crystal & space group & case & functional & remark & result \\
\hline
CdGeN2 & I-42d, no. 122 & biaxial ε∥ = +0.8%, (001) plane & DFT-PBEsol & - & E_strained − E_unstrained 0.803 meV per atom; average in-plane normal stress (+ tensile, − compressive) 1.293 GPa \\
delafossite CuAlO2 & R-3m & +1% biaxial strain in the (10-10) plane & r²SCAN-L & - & E_strained − E_unstrained 2.755 meV per atom; average in-plane normal stress (+ tensile, − compressive) 4.654 GPa \\
CaF2-type PtAl2 & - & -2.4% [111] uniaxial strain & SevenNet-l3i5 (machine-learned potential) & - & E_strained − E_unstrained 1.837 meV per atom; uniaxial stress (tension positive) -1.467 GPa \\
CdAlSbSe & R3m, no. 160 & biaxial ε∥ = -3.6%, (0001) plane & DFT-PBEsol & - & E_strained − E_unstrained 25.04 meV per atom; average in-plane normal stress (+ tensile, − compressive) -3.946 GPa \\
W2Se3Te & P3m1 & -3% biaxial strain in the (0001) plane & DFT (LDA) & - & E_strained − E_unstrained 28.26 meV per atom; average in-plane normal stress (+ tensile, − compressive) -7.602 GPa \\
τ-MnAl & - & biaxial ε∥ = -1.6%, (110) plane & HSE03 & doubtful & E_strained − E_unstrained 5.017 meV per atom; average in-plane normal stress (+ tensile, − compressive) -3.299 GPa \\
Cd2Zn3S2Te3 & R3m, no. 160 & biaxial ε∥ = +1.6%, (0001) plane & PET-OMat-S+D3(BJ) (machine-learned potential) & - & E_strained − E_unstrained 4.047 meV per atom; average in-plane normal stress (+ tensile, − compressive) 1.452 GPa \\
RbKCaSnO4 & P2/m, no. 10 & biaxial ε∥ = -1.5%, (001) plane & DFT-r2SCAN & - & E_strained − E_unstrained 4.664 meV per atom; average in-plane normal stress (+ tensile, − compressive) -3.331 GPa \\